Computed values

With r2SCAN, we obtain for La₃Pd₃Al₈ [Immm] a calculated electronic band gap of 0.00 eV.
Calculations on Nb₂RhPt₆ [C2/m] with r2SCAN yield a shear modulus of 107 GPa, a modulus of elasticity in tension of 282 GPa, a transverse contraction ratio of 0.32, a density ρ of 17.4 g/cc, a bulk modulus −V(∂P/∂V) of 261 GPa and an A^U of 0.38.